When Th2HfO3I6 in #8 is calculated with HSE06+D3(BJ), the hole eff. mass (directional harmonic avg.) is 0.425 mₑ, the GH is 24.02 GPa, the VRH-averaged elastic modulus E is 62.33 GPa, the highest phonon frequency at q = 0 for the cell used in the calculation is 507.9 cm^-1, the enthalpy of mixing ΔH_mix from the R3m end members ThOI2 and HfOI2 is 14.79 meV atom⁻¹ and the VRH Poisson's ratio is 0.298.
We ran r2SCAN meta-GGA on RbCsSeF6 in #156 (remark: doubtful) and found that its hole eff. mass (directional harmonic avg.) is 4.410 mₑ.
When GeSn2Se2Te in #156 is calculated with BEEF-vdW (remark: doubtful), the hole eff. mass (directional harmonic avg.) is 0.216 mₑ.
We ran r2SCAN+D3(BJ) on Na3Ag2F4Br in Cm (remark: doubtful) and found that its hole eff. mass (directional harmonic avg.) is 2.602 mₑ.
We ran SOGGA on InSc2YN4 in #123 (remark: doubtful) and found that its hole eff. mass (directional harmonic avg.) is 0.545 mₑ.
When CsHF2 in #166 is calculated with DFT (PBEsol) (remark: doubtful), the hole eff. mass (directional harmonic avg.) is 3.523 mₑ.
When Cu4Si2S4TeSe in #8 is calculated with PBEsol+D3, the hole eff. mass (directional harmonic avg.) is 0.337 mₑ.
We ran DFT-LDA on Mg2Sr3BaSb2As2 in #8 and found that its hole eff. mass (directional harmonic avg.) is 0.367 mₑ.
We ran HSE06 hybrid DFT on ordered Si0.75Ge0.25N in #6 and found that its hole eff. mass (directional harmonic avg.) is 0.409 mₑ and its enthalpy of mixing ΔH_mix from the Pnnm end members SiN and GeN is 5.557 meV atom⁻¹.
We ran DFT (PBEsol) on CdZnLi2Rb2Se4 in #21 and found that its hole eff. mass (directional harmonic avg.) is 0.556 mₑ, its GH is 15.42 GPa, its VRH-averaged elastic modulus E is 38.68 GPa, its VRH Poisson's ratio is 0.255 and its longitudinal wave velocity of the polycrystalline aggregate is 3.211 km s⁻¹.
We ran HLE16 on MgB2GeO6 in #148 and found that its hole eff. mass (directional harmonic avg.) is 1.849 mₑ.
When Rb2Cs2TeHI in #44 is calculated with PBEsol+D3(BJ), the hole eff. mass (directional harmonic avg.) is 1.048 mₑ and the enthalpy of mixing ΔH_mix from the I4mm end members Cs4TeHI and Rb4TeHI is 6.931 meV atom⁻¹.
When Au2CdSiSeTe3 in Cm is calculated with r2SCAN meta-GGA, the hole eff. mass (directional harmonic avg.) is 0.177 mₑ.
We ran TASK on ScLu2Li3S6 in #162 and found that its hole eff. mass (directional harmonic avg.) is 0.545 mₑ.
We ran r2SCAN meta-GGA on HgSiF6 in #148 and found that its hole eff. mass (directional harmonic avg.) is 2.660 mₑ, its GH is 15.46 GPa, its VRH-averaged elastic modulus E is 39.98 GPa, its stiffness matrix element C11 is 53.37 GPa and its stiffness matrix element C12 is 11.19 GPa.
We ran r2SCAN meta-GGA on SnBaS2 in #11 and found that its hole eff. mass (directional harmonic avg.) is 0.838 mₑ, its GH is 14.91 GPa, its VRH-averaged elastic modulus E is 39.18 GPa, its VRH Poisson's ratio is 0.314 and its longitudinal wave velocity of the polycrystalline aggregate is 3.495 km s⁻¹.
We ran rVV10 on As4O2S2TeSe in #8 and found that its hole eff. mass (directional harmonic avg.) is 0.540 mₑ.
When ZrAg2MgSe4 in #121 is calculated with DFT (PBEsol) (remark: doubtful), the hole eff. mass (directional harmonic avg.) is 2.281 mₑ.
We ran MVS on CaMg3AsSe2Cl in Immm and found that its hole eff. mass (directional harmonic avg.) is 0.629 mₑ.
When AlYN2 in #10 is calculated with r2SCAN-L, the hole eff. mass (directional harmonic avg.) is 0.430 mₑ.
When Mg2Cu2Sr3P4 in #164 is calculated with r2SCAN meta-GGA, the hole eff. mass (directional harmonic avg.) is 0.225 mₑ.
When IrKTe2 in #164 is calculated with HSE06 hybrid DFT (remark: doubtful), the hole eff. mass (directional harmonic avg.) is 0.703 mₑ.
When AlInCaS4 in #63 is calculated with DFT (PBEsol) (remark: doubtful), the hole eff. mass (directional harmonic avg.) is 1.334 mₑ.
When Zn4HgSTe4 in #82 is calculated with r2SCAN meta-GGA, the hole eff. mass (directional harmonic avg.) is 0.243 mₑ.